[PBEsol ΔSCF on HSE06 geometries] HfO2/SiO2 on Si(001), Hf atom (bonded to 7 O at 1.96 to 2.40 Å; 0.3 Å into the amorphous SiO2 from the SiO2/HfO2 interface nearest the channel's lower face) in a stack (remark: atoms' shifts narrowly missed their lab check; one small model of the interface; a final state kept from drawing electrons into an empty level; the frozen core made Hf's shifts 21% too large in test molecules; includes this model's interface dipole): Hf 4f chemical shift from the average binding energy in the bulk-like region of the amorphous HfO2 = 0.06 eV, Hf 4f XPS shift (initial-state part, referenced to the average peak position inside the amorphous HfO2 film) = -0.11 eV, core-hole screening contribution to the Hf 4f shift with respect to the average line in the interior of the amorphous HfO2 = 0.17 eV
[LC-ωPBE-D3(BJ)/SMD//B3LYP-D4 with no outer waters] aqueous conversion of [Pb(HPO4)(H2O)4] (roughly square pyramidal, singlet, ligand bound by 1 phosphoryl O, protonated at phosphoryl O) to [Pb(HPO4)(H2O)3] (pyramidal, with the ion at the apex, singlet, ligand bound by 1 phosphoryl O, protonated at phosphoryl O), balanced by liquid water; ligand, in any protonation state: phosphate (remark: not checked against measurements): standard Gibbs energy difference (products − reactants) at 25 °C = -14.6 kJ mol⁻¹
[r²SCAN] amorphous InZnO_x (In/Zn = 1/2), O atom (bonded to 1 In and 3 Zn; 3.30 Å from the defect) at an O vacancy (charge +2; the missing O was bonded to 2 In and 2 Zn; nearest metals Zn at 1.9 Å, In at 1.9 Å, Zn at 2.0 Å, In at 2.5 Å and Zn at 3.0 Å) (remark: such values missed their lab check; a learned potential made the glass): nuclear quadrupole coupling constant C_Q of ¹⁷O = 2.12 MHz, EFG asymmetry parameter η = 0.20
[LDA] polar orthorhombic (Pca21) HfO2 with Sc on 6.25% of the cation sites and V on 6.25% of the cation sites, stress-free, one quasi-random Hf28Sc2V2O64 cell, single domain, axis 1 the long one and 3 along the polarization as counted from fluorite (remark: not checked against measurements): piezoelectric tensor element e33 = -1.78 C m⁻², piezoelectric tensor element e31 = -2.27 C m⁻², piezoelectric tensor element e32 = -1.80 C m⁻², piezoelectric tensor element e15 = -0.35 C m⁻², piezoelectric tensor element e24 = 0.91 C m⁻²
[r2SCAN+rVV10] Ge3≡Ge• dangling bond near the GeO2/Ge(001) interface, model 2, 0.2 Å into the Ge from interface 2, total charge 0, reaction: Ge• + H2 → Ge-H + H (remark: one path at one site in one model; not checked against measurements): E(separated products) − E(separated reactants) = 1.61 eV
[optB88-vdW//rev-vdW-DF2] CO2 dissociation to CO + O on Mo(321) with 9.0 preadsorbed CO per nm², slab area 1.11 × 10⁻¹⁴ cm² per cell (remark: the same calculation in rev-vdW-DF2 missed its lab check on clean surfaces' barriers; the layer rearranges into a higher form than its reference, and a lower one may exist; the layer has a lower arrangement that the search missed; the barrier may be far too high, as the path may not begin at the reactant's lowest pose; the search may have missed a lower arrangement of the layer): activation energy from the adsorbed reactant = 0.61 eV
[r²SCAN] amorphous Ga-Zn oxide (Ga:Zn = 1:5), O atom (bonded to 4 Zn; to 5 Zn without the defect; 1.88 Å from the defect) at interstitial H (charge -1; as a hydroxyl; nearest metals Zn at 2.5 Å, Zn at 2.6 Å, Zn at 2.7 Å, Zn at 2.8 Å and Zn at 2.9 Å) (remark: not checked against measurements; a learned potential made the glass; metals trap two of the electrons, and in HSE06 such forms are almost never as stable as charge +1; includes a lasting rearrangement of the glass; without the cell's charged background, about 0.2 eV higher per unit of positive charge; with the core hole its sign may differ): initial-state contribution to the O 1s binding energy shift from the average over O atoms in the defect-free film = -0.33 eV, initial-state O 1s core-level binding energy shift relative to the same atom in the defect-free structure = 0.16 eV
[rev-vdW-DF2] bare TiN(100), band of the Hf-Cl stretch of Cl bonded to Hf and Ti (2 modes per cell) at the reacting site after the step HfCl4 → HfCl3* + Cl*, computational cell 1.2 nm² in area (remark: not checked against measurements; the product may have lower forms; less sure, as it couples to atoms that were held): per-cell infrared absorption intensity for light polarized normal to the surface = 23 km/mol
[harmonic transition-state theory on optB88-vdW//rev-vdW-DF2] the reaction IrO(Cp)* → IrO* + (Cp)* on Ir(111) (remark: the same calculation in rev-vdW-DF2 missed its lab check on barriers; an adsorbate's ring lies on the surface, and has nearly left its metal): log10 of the forward rate constant in s⁻¹ at 200 °C = 7.4, log10 of the forward rate constant in s⁻¹ at 300 °C = 8.4, log10 of the forward rate constant in s⁻¹ at 400 °C = 9.1
[HSE] m-ZrO2, Sr substituting for Zr paired with Nb substituting for Zr, charge -2, spin 1/2, about C1 symmetry, nucleus: Nb with 7 O at 1.94 to 2.29 Å, part of the defect and with the most spin (remark: transition-metal guests' couplings missed their lab check; the orbital term is left out, and may be large): axial part (A∥ − A_iso)/2 of the niobium-93 hyperfine tensor = -99.8 MHz
[rev-vdW-DF2] adsorbed H2 on Si-terminated Mo3Si(110) carrying 8.9 pre-adsorbed Cl per nm², slab area 1.35 × 10⁻¹⁴ cm² per cell (remark: this method missed its lab check on clean surfaces; it binds differently on the clean surface): adsorption energy penalty vs. the clean surface (positive = weaker binding) = 0.32 eV
[r2SCAN on HSE06 geometries] zircon-type HfSiO4, Cu substituting for Hf, charge -1, spin 1, about C2v symmetry, nucleus: O with 1 Si at 1.63 Å and 2 Hf at 2.13 to 2.29 Å, 4.44 Å from the atom with the most spin, mean of 2 alike: quadrupolar coupling constant χ of oxygen-17 = -2.90 MHz, ∫(ρ↑ − ρ↓) dV over the atom's Voronoi cell = 0.018 electrons